Computed values

otherwise H-covered Si(110), reaction I* + H* → HI(g) (recombinative desorption) at two bonded surface atoms (Ge-I and Ge-H), 1.25 nm² cell | transition-state theory on HSE06-D3(BJ)//r2SCAN+rVV10 (remark: r2SCAN+rVV10 missed its lab check on barriers; the products lie above the transition state) | log10 k (k in s⁻¹) at 400 °C -1.5 | log10 k (k in s⁻¹) at 600 °C 1.9 | log10 k (k in s⁻¹) at 800 °C 4.1 | log10 k (k in s⁻¹) at 1000 °C 5.6
otherwise clean Si(001)-2×1, reaction SiH2* → Si* + H2(g) (elimination from an adsorbed fragment; the group's H leaves with one of its own H atoms) bridging neighbouring atoms of two dimers in one row (Si and Si), 2.36 nm² cell | transition-state theory on HSE06-D3(BJ)//r2SCAN+rVV10 (remark: not checked against measurements; the reference surface relaxed to a lower form) | log10 k (k in s⁻¹) at 400 °C -0.7 | log10 k (k in s⁻¹) at 600 °C 2.6 | log10 k (k in s⁻¹) at 800 °C 4.7 | log10 k (k in s⁻¹) at 1000 °C 6.1
OH-terminated α-cristobalite SiO₂(101), 4.9 single SiOH/nm², reaction O-H* + AlMe2Cl → O-AlMeCl* + CH4 (first ligand exchange), in-plane supercell area 1.63 nm² | transition-state theory on rev-vdW-DF2//r2SCAN+rVV10 (remark: r2SCAN+rVV10 missed its lab check on barriers) | log10 k (s⁻¹) for barrier crossing from the adsorbed state, 100 °C 6.0 | log10 k (s⁻¹) for barrier crossing from the adsorbed state, 200 °C 7.6 | log10 k (s⁻¹) for barrier crossing from the adsorbed state, 300 °C 8.6 | log10 k (s⁻¹) for barrier crossing from the adsorbed state, 400 °C 9.3
otherwise clean GaN(101̄0) at ε∥ = +3.0%, reaction H* + H* → H2(g) (recombinative desorption) at two bonded surface atoms (Ga-H and N-H), in-plane supercell area 1.40 nm² | transition-state theory on RPBE//r2SCAN+rVV10 (remark: r2SCAN+rVV10 missed its lab check on barriers) | log10 k (k in s⁻¹) at 700 °C 2.0 | log10 k (k in s⁻¹) at 900 °C 4.0 | log10 k (k in s⁻¹) at 1100 °C 5.4
clean Ge(001)-(2×1) surface, reaction Ga (second layer) + Ge (top layer) → Ga (top layer) + Ge (second layer) (direct exchange between the top two layers; the two bonded atoms swap places directly, with no adatom or vacancy to help), in-plane supercell area 2.56 nm² | transition-state theory on r2SCAN+rVV10 (remark: not checked against measurements) | log10 k (k in s⁻¹) at 300 °C 3.3 | log10 k (k in s⁻¹) at 400 °C 4.8 | log10 k (k in s⁻¹) at 500 °C 5.9
F/NH-terminated β-Si₃N₄(0001) (6.0 F/nm², 6.0 NH/nm²), etch step (*N)2(*NH)SiF + HF(g) + HF(g) → (*N)2SiF2···*NH2 + HF(g) (HF adding across the Si-N back bond (to *NH), with a second HF as the proton's relay), A_cell = 1.50 nm² | transition-state theory on HSE06-D3(BJ)//r2SCAN+rVV10 with a CCSD(T) cluster correction (remark: r2SCAN+rVV10 missed its lab check on barriers; a lower path may exist) | log₁₀ of the surface reaction rate constant k (s⁻¹) from the adsorbed state at 25 °C -11.1 | log₁₀ of the surface reaction rate constant k (s⁻¹) from the adsorbed state at 250 °C -2.0 | log₁₀ of the surface reaction rate constant k (s⁻¹) from the adsorbed state at 600 °C 2.7
otherwise bare Al₀.₅Ga₀.₅As(110), reaction CH3* + H* → CH4(g) (recombinative desorption) at two bonded surface atoms (Ga-CH3 and As-H), in-plane supercell area 1.36 nm² | transition-state theory on ωB97M-V//r2SCAN+rVV10 (remark: r2SCAN+rVV10 missed its lab check on barriers; a higher saddle may lie on the way; one random arrangement of the alloy) | log10 k (k in s⁻¹) at 400 °C -0.3 | log10 k (k in s⁻¹) at 550 °C 2.1 | log10 k (k in s⁻¹) at 700 °C 3.8
a-InGaZnO₄ with 6.9 OH/nm², reaction O-H* + O-MoO2Cl* → (O)2MoO2* + HCl (later ligand exchange; following O-H* + MoO2Cl2 → O-MoO2Cl* + HCl; the grafted Mo is bonded to one O and one OH of the surface), in-plane supercell area 1.16 nm² | transition-state theory on rev-vdW-DF2//r2SCAN+rVV10 (remark: r2SCAN+rVV10 missed its lab check on barriers; one patch of a glass that a learned potential made; the products lie above the transition state) | log10 k (k in s⁻¹) at 100 °C 6.0 | log10 k (k in s⁻¹) at 200 °C 7.4 | log10 k (k in s⁻¹) at 300 °C 8.2 | log10 k (k in s⁻¹) at 400 °C 8.8
Ir(111) with 1.0 Br/nm² on the terrace, etch step *IrBr + *Br → IrBr2(g) (the Ir is an adatom, and takes Br from the terrace), 1.02 nm² slab cell | transition-state theory on RPBE//r2SCAN+rVV10 (remark: not checked against measurements; the products lie above the transition state; the saddle may be that of another motion) | log10 k for crossing the barrier at 25 °C (k in s⁻¹) 9.1 | log10 k for crossing the barrier at 250 °C (k in s⁻¹) 10.6 | log10 k for crossing the barrier at 600 °C (k in s⁻¹) 11.3
otherwise H-terminated 4H-SiC(0001̄), reaction NH2* → NH* + H* (decomposition of an adsorbed fragment; the group's H moves to a surface C atom that is two bonds from its site) at two neighbouring top atoms (C-NH2 and bare C), in-plane supercell area 0.98 nm² | transition-state theory on rev-vdW-DF2//r2SCAN+rVV10 (remark: r2SCAN+rVV10 missed its lab check on barriers) | log10 k (k in s⁻¹) at 1100 °C 9.7 | log10 k (k in s⁻¹) at 1350 °C 10.2 | log10 k (k in s⁻¹) at 1600 °C 10.6
NH₂/H-terminated AlN(101̄0), with one NH₂ per surface Al and one H per surface N, reaction N-H* + SiH(NMe2)3 → N-SiH(NMe2)2* + HNMe2 (first ligand exchange), in-plane supercell area 0.93 nm² | transition-state theory on HSE06-D3(BJ)//r2SCAN+rVV10 (remark: r2SCAN+rVV10 missed its lab check on barriers; other bonds change too) | log10 k (s⁻¹) for barrier crossing from the adsorbed state, 100 °C -3.9 | log10 k (s⁻¹) for barrier crossing from the adsorbed state, 200 °C -0.5 | log10 k (s⁻¹) for barrier crossing from the adsorbed state, 300 °C 1.7 | log10 k (s⁻¹) for barrier crossing from the adsorbed state, 400 °C 3.2
bixbyite In₂O₃(111) with a bridging hydroxyl coverage of 3.4 OH/nm², reaction O-InMe2* + H2O → O-InMe(OH)* + CH4 (co-reactant's ligand exchange; following O-H* + InMe3 → O-InMe2* + CH4; the grafted In is bonded to one O and one OH of the surface), in-plane supercell area 1.78 nm² | transition-state theory on RPBE//r2SCAN+rVV10 (remark: r2SCAN+rVV10 missed its lab check on barriers; a higher saddle may lie on the way; the barrier may be largely the molecule's release from another site) | log10 k (s⁻¹) for barrier crossing from the adsorbed state, 400 °C 4.5